Simulation summary

r2SCAN meta-GGA run on HoBa2AsO6 (space group Fm-3m, No. 225) finished: minimum anti-site pair energy = 3.13 eV
DFT (PBEsol) run on alpha-thorium disilicide, elements: metals finished: minimum anti-site pair energy = 5.52 eV
HSE06 hybrid DFT run on ZrCuKS3 (space group Cmcm, No. 63) finished: minimum anti-site pair energy = 2.08 eV
r2SCAN meta-GGA run on Mn3As (space group Cmcm, No. 63) finished: minimum anti-site pair energy = 2.47 eV